Calculated properties

Within DFT-PBEsol, the (010) orthorhombic iron tetraboride surface (5.3 Å thin film) (remark: doubtful) is found to have an electron work function of 5.94 eV.